Computed values

Crystal & Space group & Case & Method & Remark & Result \\
\hline
GaN & - & defect pair of a substitutional As impurity at the N site and a substitutional F impurity at the N site (As$_{N}$–F$_{N}$), net spin 0 μB at charge +2 and 1 μB at charge +1, in a metastable form at charge +2 & HSE06 & one charge is never the lowest (negative U); such energies were too low in their lab check & E$_{abs}$ for electron photoemission to the conduction band from q = +1 (vertical) 2.18 eV; E$_{em}$ for hole capture at q = +1 (vertical, if radiative) 1.03 eV \\
gas-phase dissociative ionization e⁻ + ZnH(NMe2) → ZnH + NMe2⁺ (rearranged) + 2 e⁻ & - & - & B2GP-PLYP-D3(BJ)//ωB97X-D3(BJ) & not checked against measurements & thermochemical threshold at 0 K 8.74 eV \\
β-Si3N4 & P63/m & C on Si's site next to Ge on Si's site, net spin 1 μB at charge +1 and 0 μB at charge 0, in a metastable form at charge 0 & DD-r²SCAN & one vibration describes it poorly; such values missed their lab check & effective vibrational energy ħΩ of the charge +1 state along the +1/0 configuration coordinate 43 meV; Huang–Rhys factor on the q = 0 potential energy surface, starting from the q = +1 structure 20; effective vibrational energy ħΩ of the charge 0 state along the +1/0 configuration coordinate 70 meV; full width at half maximum of the emission band at 0 K for electron capture at charge +1 0.43 eV \\
reaction MoH2(NH3)Cp2* → MoH(NH3)Cp2* + H* on Mo/N-terminated β-Mo2N(001) & - & - & RPBE//rev-vdW-DF2 & an adsorbate's ring lies on the surface, and has nearly left its metal; the barrier may be far too high, as the path may not begin at the reactant's lowest pose & reaction barrier measured from the adsorbed reactant 0.61 eV \\
ZnSe & - & selenium vacancies, charge +2, no free-carrier scattering, 1e20 defects/cm³, 300 K, relaxation-time approximation & PBEsol (partly with r²SCAN force constants) + T-matrix and Boltzmann transport & the same calculation in r2SCAN missed its lab check on dopants that give free carriers; the defect's scattering is probably a little low; a lower structure may have been missed; this charge state may not be the stable one & cut-off frequency below which phonon modes account for 50% of the lattice heat conduction 1.0 THz; phonon MFP at 50% thermal conductivity accumulation 120 nm \\
solid Ti2(C5Me5)2F6 & - & molecular crystal, space group P21/c, 6 formula units per primitive cell & rev-vdW-DF2 & - & average length of the Ti–F bonds 1.935 Å; average length of the Ti–C bonds 2.366 Å; ⟨d(Ti–Ti)⟩ for bridged pairs 3.325 Å; smallest intermolecular C–H separation 2.59 Å; smallest intermolecular F–H separation 2.29 Å; intermolecular d$_{min}$(H···H) 2.10 Å \\
substitutional nitrogen (N_O) near the interface in an amorphous Al$_{2}$O$_{3}$-on-InGaZnO$_{4}$ stack, both layers amorphous & - & 0.6 Å into the amorphous InGaZnO4 from interface 2, at a site bonded to 1 Al + 1 Ga + 1 In & HSE06 & one site in one model; this method missed its lab check & isotropic part of the 14N hyperfine tensor at the atom with the largest spin, charge state +3 21.2 MHz \\
the reaction Si2H6* → SiH3SiH2* + H* on Si-terminated NbSi2(10-12) precovered with 7.8 CH3O per nm² & - & 1.53 nm² cell & rev-vdW-DF2 & this method missed its lab check on clean surfaces' barriers; the surface itself rearranges; an adsorbed state may be short-lived; the barrier may be far too high, as the top wasn't joined to the reactant; no saddle, as the path falls straight to the products & peak energy of the proposed pathway relative to the adsorbed products at infinite separation 0.42 eV \\
amorphous gallium zinc oxide with an atomic Ga:Zn ratio of 1:1 & - & O atom (neighbours Ga at 1.84 Å (which has 4 O), Zn at 1.98 Å (4 O), Zn at 2.01 Å (3 O); 2.67 Å from the defect) at an O vacancy holding two H (charge 0; as two H on metals; the missing O was bonded to 1 Ga and 2 Zn; nearest metals Ga at 1.8 Å, Zn at 2.0 Å, Zn at 2.1 Å, Zn at 2.8 Å and Zn at 3.7 Å) & HSE06 on r²SCAN geometries & such values missed their lab check; a learned potential made the glass & ¹⁷O quadrupole coupling constant (C_Q) 5.57 MHz; asymmetry parameter of the nuclear quadrupole interaction 0.47 \\
β-Ga$_{2}$O$_{3}$ & #12 & defect pair of a substitutional Ca impurity at the Ga site and a substitutional Sn impurity at the Ga site (Ca$_{Ga}$–Sn$_{Ga}$), charge +1, spin 1/2, on the Ga site with 6 O at a mean 2.00 Å and the Ga site with 6 O at a mean 2.00 Å, about C1 symmetry, nucleus: Sn with 6 O at 2.02 to 2.10 Å, part of the defect, 5.03 Å from the atom with the most spin & r²SCAN on HSE06 geometries & - & integrated spin magnetization in the atom's Voronoi volume 0.000 electrons \\
HfZrO4 & Pc & Au on Hf's site, net spin 0 μB at charge -3 and 1 μB at charge -4 & DD-r²SCAN & it has rearranged away from the named sites; one charge is never the lowest (negative U); such values missed their lab check & Franck–Condon relaxation energy in charge state -3 after a vertical transition from charge state -4 1.57 eV; Huang–Rhys factor on the q = -3 potential energy surface, starting from the q = -4 structure 95; effective vibrational energy ħΩ of the charge -3 state along the -3/-4 configuration coordinate 14 meV; effective vibrational energy ħΩ of the charge -4 state along the -3/-4 configuration coordinate 18 meV \\
solution-phase SiH$_{2}$(OH)-H (in H2O) & - & before any attack on the bond shown by the dash & B3LYP-D4/C-PCM & - & d(Si–H) for the bond to the leaving group 1.485 Å \\
dissociation of Co(CO)$_{3}$(NO)* into Co(CO)$_{3}$* and NO* on the Si-terminated CoSi$_{2}$(111) slab precovered by CO at 3.6 per nm² & - & 1.12 nm² cell & harmonic transition-state theory on RPBE//rev-vdW-DF2 & the path may rise further; only an estimate, as no saddle converged; may be too fast, as any rise to the separated fragments isn't counted; the reactant is unbound in this method, so this means little & log10 of the forward rate coefficient in s⁻¹ at 200 °C 5.9; log10 of the forward rate coefficient in s⁻¹ at 300 °C 7.0; log10 of the forward rate coefficient in s⁻¹ at 400 °C 7.9 \\
Cl diffusion along the coincidence interface of Ru(0001) with Si-terminated 3C-SiC(111) & - & matched at 4:3 surface cells, rotated by 30°, SiC strained by 1.4% and 1.4% & PBEsol & the same calculation in r2SCAN missed its lab check; an idealized interface & E$_{segr}$ vs the solute in its ground-state site in bulk Ru (<0 = bound) -1.69 eV \\
gaseous LuBr3 & - & name: lutetium tribromide & G0W0@ωB97X-D3(BJ)//ωB97X-D3(BJ) & not checked against measurements & binding energy of occupied level 7 counted down from the HOMO, degenerate levels counted once 23.6 eV; binding energy of occupied level 8 counted down from the HOMO, degenerate levels counted once 37.6 eV \\
GaN(1$\bar{1}$00) with an overlayer of SiO$_{2}$ & - & N atom (bonded to 1 Si at 1.78 Å and 3 Ga at 1.88 to 1.96 Å; 1.9 Å from the defect's centre; 0.9 Å into the GaN from the interface) at a Ga dangling bond (backed by three N) (charge +1; 1.0 Å into the GaN from the interface) in a stack & HSE06 ΔSCF & atoms' shifts narrowly missed their lab check; one small model of the interface & N 1s CLS vs. the mean BE in the defect-free GaN interior 1.08 eV \\
gas-phase protolysis YCp3 + HI → YCp2I + CpH & - & - & ωB97X-D3(BJ) & - & bond length r(Y–C) (reactant 1, reacting bond) 2.64 Å; Y-C Mayer BO (reacting bond, reactant 1) 1.49; net charge on the Y atom in reactant 1 by Hirshfeld partitioning 0.56 e; H–I bond length (reacting bond, second reactant) 1.61 Å; second-reactant Mayer bond order for the H–I bond that undergoes reaction 0.99 \\
Ca and Zr co-doped wurtzite Al$_{0.75}$Sc$_{0.25}$N (8.33% and 8.33% of cation sites, respectively) & - & stress-free, one quasi-random Al28Sc12Zr4Ca4N48 cell, uniform polarization reversal through the layered hexagonal structure & r²SCAN+rVV10 & this method missed its lab check; real films switch at far lower fields & homogeneous-switching coercive field from the path's steepest slope, forward 11.8 MV/cm; intrinsic coercive field from max. dE/dP along the path, backward switching 10.8 MV/cm \\
amorphous gallium zinc oxide with an atomic Ga:Zn ratio of 5:1 & - & O atom (bonded to 2 Ga and 1 Zn; 3.14 Å from the defect) at an O vacancy holding one H (charge +1; as H on metal; the missing O was bonded to 3 Ga; nearest metals Ga at 1.8 Å, Ga at 1.8 Å, Ga at 2.0 Å, Zn at 2.9 Å and Ga at 3.0 Å) & r2SCAN & not checked against measurements; a learned potential made the glass; without the cell's charged background, about 0.2 eV higher per unit of positive charge; with the core hole its sign may differ & initial-state oxygen 1s core-electron binding energy minus its mean value in the film without defects 0.38 eV; initial-state contribution to the O 1s binding energy shift, referenced to the same atom with no defect present 0.02 eV \\
NH$_{3}$ adlayer on the Al/Ru-terminated RuAl(110) surface & - & 1.01 nm² cell & rev-vdW-DF2 & not checked against measurements & average adsorption energy per adsorbate at a coverage of 1.0 nm⁻² (negative if bound) -1.07 eV; average adsorption energy per adsorbate at a coverage of 2.0 nm⁻² (negative if bound) -1.00 eV; average adsorption energy per adsorbate at a coverage of 3.0 nm⁻² (negative if bound) -0.92 eV; average adsorption energy per adsorbate at a coverage of 3.9 nm⁻² (negative if bound) -0.87 eV; average adsorption energy per adsorbate at a coverage of 4.9 nm⁻² (negative if bound) -0.78 eV; average adsorption energy per adsorbate at a coverage of 5.9 nm⁻² (negative if bound) -0.71 eV \\
SiH$_{3}$-SiH$_{3}$/HF$_{2}$⁻ etch reaction (silicon cluster model, Si-Si bond breaking, aqueous) & - & 1 further explicit water, etchant at 1 mol/L, associative path & LC-ωPBE-D3(BJ)/SMD//B3LYP-D4 & this method missed its lab check; the change with temperature is unreliable; with so few waters the barrier may be far off & log10 of the Eyring rate constant per bond (s⁻¹) at 80 °C and 1 M etchant -4.7 \\
product complex of the gas-phase protolysis Ta((CH3)3CN)(N(CH3)2)3 + H2O2 → Ta((CH3)3CN)(N(CH3)2)2(OOH) + HN(CH3)2 & - & singlet & PBE0-D3(BJ)//ωB97X-D3(BJ) & not checked against measurements & ΔH_298 with respect to the isolated reactants -118.5 kJ mol⁻¹ \\
monoclinic HfO2 & P21/c & vacancy of Hf next to interstitial H, net spin 1 μB at charge -2 and 0 μB at charge -3 & DD-r²SCAN & one charge is never the lowest (negative U); the carrier changes its orbital on the way; the host also self-traps holes; from an extrapolated curve; such barriers missed their lab check, and real ones can be far lower & classical hole-capture energy barrier from the crossing of the configuration-coordinate curves, initial charge -3 0.10 eV \\
α-cristobalite SiO$_{2}$(101) with 4.9 OCH$_{3}$ per nm² & - & etch step (*O)3Si(OCH3) + H2O(g) → (*O)3Si(OH) + CH3OH(g) (H2O replacing OCH3), 1.63 nm² cell & HSE06-D3(BJ)//r²SCAN+rVV10 with a CCSD(T) cluster correction & not checked against measurements & reactant adsorption energy (negative if bound) -0.41 eV; energy of reaction for infinitely separated reactants and products 0.20 eV; energy of reaction from infinitely separated reactants to surface-bound products prior to desorption -0.17 eV; desorption energy E$_{des}$ of the volatile product 0.37 eV \\
supported Mn_6 cluster on bare ZrN(100) & - & lowest form found, unreacted with the surface & RPBE & the same calculation in r2SCAN+rVV10 missed its lab check; the program warned about an electronic state & E$_{b}$/n relative to isolated adatoms (positive = attractive) 0.85 eV; E_(N−1) + E$_{1}$ − E$_{N}$ (adsorbed clusters and isolated adatom) 1.03 eV; binding energy per atom relative to free atoms (positive = bound) 2.31 eV; E_4 + E_2 − E$_{N}$ (adsorbed clusters, N the total number of atoms) 1.96 eV; E_3 + E_3 − E$_{N}$ (adsorbed clusters, N the total number of atoms) 2.30 eV \\
antipolar Pbca polymorph of ZrO$_{2}$ containing 6.25% tantalum in its cation sublattice and 3.12% nitrogen in its anion sublattice & - & stress-free, one quasi-random Zr30Ta2O62N2 cell & r²SCAN+rVV10 & - & effective CN of Ta 6.8; average bond length of Ta 2.067 Å; effective CN of Zr 6.8; average bond length of Zr 2.151 Å; effective CN of N 3.8; average bond length of N 2.115 Å \\
wurtzite AlN & P63mc & Sc on Al's site next to a vacancy of Al, charge -3, atom: Sc with 5 N at 1.94 to 2.65 Å, part of the defect & r2SCAN & - & Sc Bader charge q (ground state) 1.85 e \\
amorphous phase of In-Ga-Zn-O with 1:4:1 cation stoichiometry & - & O atom (bonded to 1 In and 2 Ga at 1.82 to 2.12 Å), defect-free, quenched sample 3 & r2SCAN & such values missed their lab check; a learned potential made the glass & ¹⁷O quadrupole coupling constant (C_Q) 5.05 MHz; asymmetry parameter of the nuclear quadrupole interaction 0.10 \\
Si$_{40}$O$_{40}$N$_{18}$C$_{10}$H$_{14}$ model of amorphous SiOCN with 11 at.% hydrogen & - & reaction Si-N + H2S → Si-SH + H-N of one molecule with one Si-N bond, at one 1.74 Å bond picked as typical, with the attacked Si bonded to 3 O and 1 N, and the leaving N to 1 H and 2 Si at angles of 107° and 139° to the bond & r²SCAN on r²SCAN+rVV10 geometries & barely checked against measurements; the glass is a bond-switching model; probably about 0.2 eV too low, to judge by coupled cluster on molecules; the attacked bond doesn't fully break & reaction barrier measured from the free molecule and the empty glass 2.55 eV; energy barrier relative to the most stable pre-reaction complex at the bond 2.65 eV \\
hydroxylated α-Al$_{2}$O$_{3}$(0001) (15.3 bridging OH nm⁻²) & - & reaction O-H* + LaCp3 → O-La(C5H5)2* + CpH (first ligand exchange), 1.37 nm² cell & HSE06-D3(BJ)//r²SCAN+rVV10 & r2SCAN+rVV10 missed its lab check on barriers & activation energy from the adsorbed state 1.55 eV; saddle-point energy relative to the reactant asymptote -0.20 eV; reverse activation energy relative to the adsorbed products 1.17 eV; overall activation energy (maximum energy increase from any state to any later state, including desorption) 1.55 eV \\
[Sr(C$_{6}$H$_{5}$O$_{2}$)(H$_{2}$O)$_{7}$]+ in water & - & square antiprismatic, singlet, ligand bound by 1 phenolic O, protonated at phenolic O; ligand, in any protonation state: catecholate & B3LYP-D4/C-PCM with no outer waters & - & Sr–O bond length to the phenolic donor 2.543 Å; shortest Sr–O$_{w}$ bond distance 2.616 Å; longest Sr–O(H2O) bond 2.703 Å \\
initially bare TiN(100), then modified (added O: 8.4 per nm²) & - & recoil ejection of TiO4 from the surface, kick along the outward normal to the group TiO4 as a whole with ligands that it shared with its neighbours, which has 1 Ti-N and 4 O-Ti bonds to the surface and whose Ti lies 0.25 Å below the highest atom, 0.71 nm² cell at 0 K, one trajectory after a recoil of 29.64 eV & r²SCAN molecular dynamics & - & height gain of the TiO$_{4}$ after 114.72 fs 3.50 Å \\